Task: estimate the RPBE//r²SCAN+rVV10 result for the clean Ir(111) surface after uptake of 3.9 I atoms/nm² (simulation cell with a 0.76 nm² cross-section parallel to the surface) (remark: r2SCAN+rVV10 missed its lab check on level shifts).
Answer: work function 3.96 eV and work function change upon surface modification -1.40 eV

Q: What does PBEsol on rescaled r²SCAN geometries give for a free-standing 1.28 nm diameter [001] nanowire of MoSi2 (I4/mmm) (75 atoms per repeat, as Mo25Si50) (remark: this method missed its lab check on elements' work functions)?
A: The work function is 4.35 eV.

Q: What does r²SCAN+rVV10 give for a lone Sb atom on free-standing graphene with a six-atom hole made by deleting a single ring (relaxed adsorbed position, 66 atoms per periodic cell of the sheet)?
A: The work function on the adatom side of the sheet is 4.48 eV.

Q: What does r²SCAN+rVV10 give for V lattice-matched in-plane to an Pt(111) substrate (2 ML) (remark: the slab's magnetism may be an artefact)?
A: The work function is 3.90 eV, the shortest distance between the first layer and substrate Pt atoms is 2.61 angstrom, the Bader partial charge per atom in the first layer is 0.58 e, the size of the outermost atomic layer's Hirshfeld spin moment, per atom is 1.74 Bohr magnetons and the d-band center (εd) of the topmost layer relative to EF is 0.69 eV.

Task: estimate the rev-vdW-DF2//r²SCAN+rVV10 result for the clean Mo(100) surface after uptake of 1.3 Cl atoms/nm² (simulation cell with a 0.79 nm² cross-section parallel to the surface) (remark: a rebuilt layer, which a real surface needn't reach; r2SCAN+rVV10 missed its lab check on level shifts; r2SCAN+rVV10's magnetism here may be an artefact).
Answer: work function 4.56 eV and work function change upon surface modification 0.20 eV

Task: estimate the r²SCAN+rVV10 result for pseudomorphic Hf on W(100) (1 monolayer) (remark: the slab's magnetism may be an artefact).
Answer: work function 4.15 eV, shortest distance between the first layer and substrate W atoms 2.80 angstrom, Bader partial charge per atom in the first layer 0.83 e, size of the outermost atomic layer's Hirshfeld spin moment, per atom 0.01 Bohr magnetons and d-band center (εd) of the topmost layer relative to EF 1.50 eV

Task: estimate the RPBE on rescaled r²SCAN geometries result for a free-standing 1.89 nm thick (111) film of Al3Sc (Pm-3m) (8 atomic layers, with 3.5 H atoms/nm² adsorbed in an ordered layer on the top face) (remark: this method missed its lab check on elements' work functions).
Answer: WF (avg. of top and bottom faces) 4.11 eV

Q: What does RPBE on rescaled r²SCAN geometries give for an unsupported (0001) film with a thickness of 0.8 nm, made of hexagonal MoP (molybdenum phosphide) (P-6m2, hexagonal) (thickness 5 atomic layers, two Mo-terminated surfaces, plus an ordered top-side O adlayer, areal density 5.5 at./nm²) (remark: this method missed its lab check on elements' work functions)?
A: The WF (avg. of top and bottom faces) is 4.33 eV.

Task: estimate the rev-vdW-DF2 result for an adlayer of atomic C on N-terminated ε-TaN(10-11) (1.12 nm² cell) (remark: lies above a mixture of thinner and denser layers in rev-vdW-DF2).
Answer: surface work function at 4.5 adsorbates/nm² 5.13 eV, adsorbate Bader charge, averaged over the adlayer, at 4.5 adsorbates/nm² -0.93 e, surface work function at 5.4 adsorbates/nm² 5.39 eV and adsorbate Bader charge, averaged over the adlayer, at 5.4 adsorbates/nm² -0.77 e

Task: estimate the rev-vdW-DF2 result for layer of Rh adatoms on the (110) surface of RhAl with mixed Al-Rh termination (1.01 nm² of surface per periodic cell) (remark: lies above a mixture of thinner and denser layers in rev-vdW-DF2).
Answer: surface work function at 9.9 adsorbates/nm² 5.06 eV, adsorbate Bader charge, averaged over the adlayer, at 9.9 adsorbates/nm² -0.48 e, surface work function at 11.9 adsorbates/nm² 5.14 eV, adsorbate Bader charge, averaged over the adlayer, at 11.9 adsorbates/nm² -0.44 e, surface work function at 13.8 adsorbates/nm² 5.20 eV and adsorbate Bader charge, averaged over the adlayer, at 13.8 adsorbates/nm² -0.41 e

Q: What does RPBE on rescaled r²SCAN geometries give for a free-standing 1.77 nm thick (10-10) film of WC (P-6m2) (14 atomic layers, unlike faces with the top one C-terminated) (remark: this method missed its lab check on elements' work functions)?
A: The WF (avg. of top and bottom faces) is 5.19 eV.

Q: What does rev-vdW-DF2 give for an adlayer of acac on Al/Ni-terminated NiAl(110) (1.64 nm² cell, acac: acetylacetonate)?
A: The surface work function at 4.3 adsorbates/nm² is 3.18 eV and the adsorbate Bader charge, averaged over the adlayer, at 4.3 adsorbates/nm² is -1.01 e.

Q: What does rev-vdW-DF2//r²SCAN+rVV10 give for the clean Al(111) surface after uptake of 1.2 N atoms/nm² (simulation cell with a 0.83 nm² cross-section parallel to the surface) (remark: a rebuilt layer, which a real surface needn't reach; r2SCAN+rVV10 missed its lab check on level shifts)?
A: The work function is 4.13 eV and the work function change upon surface modification is -0.11 eV.

Task: estimate the rev-vdW-DF2 result for the nickel (111) surface with adsorbed C2H5 (0.85 nm² of surface per periodic cell).
Answer: surface work function at 1.2 adsorbates/nm² 4.70 eV, adsorbate Bader charge, averaged over the adlayer, at 1.2 adsorbates/nm² -0.25 e, surface work function at 2.4 adsorbates/nm² 4.25 eV, adsorbate Bader charge, averaged over the adlayer, at 2.4 adsorbates/nm² -0.28 e, surface work function at 3.5 adsorbates/nm² 3.91 eV and adsorbate Bader charge, averaged over the adlayer, at 3.5 adsorbates/nm² -0.30 e

Q: What does rev-vdW-DF2 give for Mo adlayer on the Si-terminated Mo5Si3(110) surface (1.01 nm² of surface per periodic cell) (remark: lies above a mixture of thinner and denser layers in rev-vdW-DF2)?
A: The surface work function at 9.9 adsorbates/nm² is 4.41 eV, the adsorbate Bader charge, averaged over the adlayer, at 9.9 adsorbates/nm² is 0.06 e, the surface work function at 11.9 adsorbates/nm² is 4.49 eV and the adsorbate Bader charge, averaged over the adlayer, at 11.9 adsorbates/nm² is 0.06 e.

Q: What does PBEsol on rescaled r²SCAN geometries give for a free-standing [110] nanowire (d = 0.6 nm) of cubic W (Im-3m, cubic) (8 atoms in one repeat length) (remark: this method missed its lab check on elements' work functions)?
A: The work function is 4.27 eV.

Task: estimate the RPBE on rescaled r²SCAN geometries result for an unsupported (001) film with a thickness of 1.07 nm, made of orthorhombic TiSi2 (titanium silicide) (Fddd, orthorhombic) (thickness of 5 atomic layers, top surface covered by an ordered layer of adsorbed oxygen at 5.1 atoms nm⁻², lattice parameters ordered a < b < c) (remark: this method missed its lab check on elements' work functions).
Answer: WF (avg. of top and bottom faces) 3.71 eV

Task: estimate the r²SCAN+rVV10 result for a pseudomorphic Hf overlayer on single-layer WSe2 (3 ML).
Answer: work function 4.29 eV, shortest distance between the first layer and substrate Se atoms 2.75 angstrom, size of the outermost atomic layer's Hirshfeld spin moment, per atom 0.82 Bohr magnetons and d-band center (εd) of the topmost layer relative to EF 1.72 eV

Q: What does rev-vdW-DF2 give for F adatom layer on Ti5Si3(0001) terminated by both Si and Ti atoms (1.44 nm² of surface per periodic cell) (remark: the surface itself rearranges)?
A: The surface work function at 14.6 adsorbates/nm² is 6.14 eV and the adsorbate Bader charge, averaged over the adlayer, at 14.6 adsorbates/nm² is -0.78 e.

Q: What does r²SCAN+rVV10 give for the coherent V/TiN(100) film-substrate system, with V strained to the bare substrate (2 ML)?
A: The work function is 3.88 eV, the shortest distance between the first layer and substrate N atoms is 1.97 angstrom, the Bader partial charge per atom in the first layer is 0.20 e, the size of the outermost atomic layer's Hirshfeld spin moment, per atom is 0.87 Bohr magnetons and the d-band center (εd) of the topmost layer relative to EF is 0.74 eV.

Q: What does r²SCAN+rVV10 give for an inhibitor layer of (3-aminopropyl)triethoxysilane (bound by APTES → SiC9H22NO3* + ½ H2) on clean Ru(0001) (1.57 nm² slab cell, inhibitor loading 0.6 molecules/nm²)?
A: The work function is 3.43 eV.

Task: estimate the r²SCAN+rVV10 result for a full inhibitor layer of butylamine (bound by BuNH2 → C4H10N* + ½ H2) on bare TiN(100) (1.78 nm² cell, 5.6 molecules per nm²).
Answer: work function 2.85 eV

Q: What does RPBE on rescaled r²SCAN geometries give for a free-standing [110] nanowire (d = 0.45 nm) of cubic Nb (Im-3m, cubic) (4 atoms in one repeat length) (remark: this method missed its lab check on elements' work functions; run without spin, though it may be magnetic)?
A: The work function is 3.43 eV.

Q: What does r²SCAN give for a free-standing 1.34 nm thick (010) film of NiSi (Pnma) (8 atomic layers) (remark: this method missed its lab check on elements' work functions)?
A: The work function is 4.84 eV.